DFT results

We ran r2SCAN meta-GGA on D024 TiNi3 (T = 300 K) (remark: metallic, and in good metals electrons carry most of the heat; the lattice part leaves out scattering by electrons, so may be too high) and found that its electronic thermal conductivity by Wiedemann Franz at 300 K is 31 W/(m K), its lattice thermal conductivity (a) is 17 W/(m K), its lattice thermal conductivity (b) is 17 W/(m K) and its lattice thermal conductivity (c) is 16 W/(m K).